- YbZn2Ga2 (I4/mmm): r²SCAN formation energy -0.46 eV per atom
- PaB12 (Fm-3m): r²SCAN formation energy -0.30 eV per atom
- TiGeSi (Cmcm): r²SCAN formation energy -0.45 eV per atom
- monoclinic Li3Ti4N9 (C2/m): r²SCAN+D4 formation energy -1.29 eV per atom
- trigonal Zn2Hg2LaCs (P-3m1): r²SCAN formation energy -0.29 eV per atom
- TaMoSe2S2 (P-6m2): r²SCAN formation energy -0.97 eV per atom
- cubic TaO3 (tantalum trioxide) (Pm-3m): r²SCAN formation energy -2.40 eV per atom
- rhombohedral V3Fe3AsTe3 (R3m): r²SCAN formation energy -0.15 eV per atom
- orthorhombic Cs2Se3S2 (P2_12_12_1): r²SCAN+rVV10 formation energy -0.76 eV per atom
- monoclinic OsV14Sb (C2/m): r²SCAN formation energy -0.15 eV per atom
- monoclinic HfO5Cl2 (C2/m): r²SCAN formation energy -1.10 eV per atom
- hexagonal LaCaN2H (P6_3mc): GGA-PBEsol formation energy -1.03 eV per atom
- monoclinic Zn2Se4O9 (C2): r²SCAN+rVV10 formation energy -1.02 eV per atom
- Sr2Mg7As6 (P2/m): r²SCAN+rVV10 formation energy -1.02 eV per atom
- tetragonal Bi2PdRuTh2 (P-4m2): r²SCAN+rVV10 formation energy -0.75 eV per atom
- tetragonal Zn2KAs2 (I4/mmm): GGA-PBEsol formation energy -0.31 eV per atom